Relaxed structures from a DFT study of the (32-51) twin boundary in hcp Zr

They can include metastable forms and reference structures, such as a clean host or a free molecule. Learned potentials proposed many of the starting structures, and made any amorphous part.

The cleaved cell (Zr80, net moment 1 μB), relaxed in r2SCAN:
80
Lattice="7.626 0 0 -2.7306 9.6344 0 0 0 38.7223" pbc="T T F"
Zr -2.225 8.321 6.717
Zr 0.971 8.647 6.804
Zr -0.211 6.131 7.841
Zr 2.967 6.784 7.95
Zr 6.141 0.211 8.416
Zr 1.709 0.765 8.493
Zr 5.033 4.499 9.123
Zr 1.868 4.033 9.174
Zr 5.423 7.678 9.654
Zr 0.953 8.291 9.799
Zr 4.01 1.788 10.27
Zr -0.49 2.486 10.369
Zr -0.143 5.587 10.937
Zr 3.027 6.173 11.086
Zr 3.341 9.293 11.543
Zr 1.566 0.257 11.62
Zr 1.944 3.441 12.218
Zr 5.082 4.038 12.206
Zr 5.433 7.152 12.949
Zr 0.923 7.804 13.043
Zr 3.967 1.293 13.379
Zr -0.473 1.874 13.482
Zr -0.135 5.022 14.142
Zr 2.982 5.692 14.258
Zr 3.377 8.716 14.79
Zr -1.15 9.401 14.911
Zr 5.103 3.519 15.281
Zr 1.916 3.182 15.458
Zr 5.359 6.544 16.238
Zr 0.933 7.071 16.335
Zr 4.029 0.616 16.445
Zr 7.099 1.477 16.497
Zr 4.802 3.022 18.037
Zr -0.259 4.57 18.045
Zr 1.909 2.137 18.054
Zr 2.912 5.273 18.061
Zr 3.32 8.427 18.056
Zr -1.144 8.749 18.051
Zr 7.083 1.481 19.596
Zr 4.02 0.616 19.658
Zr 0.921 7.073 19.772
Zr 5.353 6.536 19.867
Zr 1.903 3.174 20.653
Zr 5.077 3.511 20.803
Zr -1.164 9.392 21.178
Zr 3.37 8.708 21.314
Zr 2.958 5.698 21.843
Zr -0.142 5.015 21.953
Zr -0.488 1.862 22.605
Zr 3.963 1.285 22.707
Zr 0.902 7.804 23.069
Zr 5.411 7.143 23.174
Zr 5.076 4.046 23.849
Zr 1.94 3.432 23.886
Zr 1.553 0.254 24.459
Zr 3.314 9.281 24.574
Zr 2.987 6.191 25.054
Zr -0.135 5.593 25.151
Zr -0.485 2.431 25.745
Zr 3.986 1.822 25.843
Zr 0.904 8.331 26.369
Zr 5.404 7.689 26.464
Zr 5.063 4.574 26.988
Zr 1.934 3.98 27.083
Zr 1.583 0.835 27.666
Zr 6.047 0.241 27.764
Zr 2.965 6.75 28.265
Zr -0.161 6.108 28.355
Zr -0.468 2.923 28.911
Zr 4.005 2.363 29.067
Zr -2.207 8.236 29.628
Zr 0.911 8.845 29.564
Zr 5.013 5.191 30.075
Zr 1.941 4.472 30.261
Zr 1.541 1.374 30.82
Zr 5.955 0.804 30.939
Zr -0.284 6.729 31.41
Zr 3.114 7.077 31.366
Zr -0.453 3.473 31.885
Zr 3.955 3.171 32.005
